First-principles data

rhombohedral LiNbO3 in R3c, no. 161, As_i by DD-RSH-CAM (remark: a lower state may be missing; this method missed its lab check) → lowest stable charge -1 e
HfO4Zr in P21, no. 4, F_O, ordered alloy, Wyckoff position 2a, neighbors: 2 Zr + 1 Hf + 1 O, mean distance 2.21 Å by DD-RSH-CAM (remark: the carriers may be the host's own; a charge may not be stable; this method missed its lab check) → lowest stable charge -1 e
trigonal FOY, Ta_Y by DD-RSH-CAM (remark: the carriers may be the host's own; a charge may not be stable) → lowest stable charge -3 e
AlN, B_i by r2SCAN with HSE06 band edges (remark: a lower state may be missing; a charge may not be stable) → lowest stable charge -3 e
corundum-type Ga2O3, As_i by r2SCAN with HSE06 band edges (remark: a lower state may be missing) → lowest stable charge 0.00 e
MgO, Pt_i by DD-RSH-CAM (remark: a lower state may be missing; a further charge may be stable; this method missed its lab check) → lowest stable charge 0.00 e
2H-WSe2 in P63/mmc, Pd on W's site by hybrid DFT (HSE06) (remark: a charge may not be stable) → lowest stable charge -2 e
CuAu-ordered AlAs2Ga, Zr_Ga, ordered phase of the alloy by DD-RSH-CAM (remark: a charge may not be stable; this method missed its lab check) → lowest stable charge -1 e
fluorite CaF2, Sc_Ca by r2SCAN with HSE06 band edges (remark: a charge may not be stable; this method missed its lab check) → lowest stable charge -2 e
GeSi3 in P-4m2, no. 115, Mn_Si, ordered alloy, host site 2g (neighbors: 2 × Si, 2 × Ge, ⟨d⟩ = 2.38 Å) by DD-RSH-CAM (remark: this method missed its lab check) → lowest stable charge -1 e
α-quartz O2Si in P3221, no. 154, Cu_Si by hybrid DFT (HSE06) (remark: this method missed its lab check) → lowest stable charge -2 e
monoclinic As2Se3 in P21/c, interstitial P by r2SCAN+rVV10 with HSE06 band edges (remark: a lower state may be missing; a charge may not be stable; a further charge may be stable) → lowest stable charge -3 e
molybdenite (MoS2) in P63/mmc, no. 194, Cl_S by r2SCAN+rVV10 with HSE06 band edges (remark: a charge may not be stable; this method missed its lab check) → lowest stable charge -1 e
InN, Ru_i by r2SCAN with HSE06 band edges (remark: a lower state may be missing; a further charge may be stable; this method missed its lab check) → lowest stable charge 0.00 e
4H-CSi, Ge_C, lattice site of multiplicity 2 and Wyckoff letter b, bonded to 4 Si, bond lengths averaging 1.88 Å by hybrid DFT (HSE06) → lowest stable charge 0.00 e
GaP, Ge_Ga by DD-RSH-CAM (remark: a lower state may be missing; a charge may not be stable; a further charge may be stable; this method missed its lab check) → lowest stable charge -1 e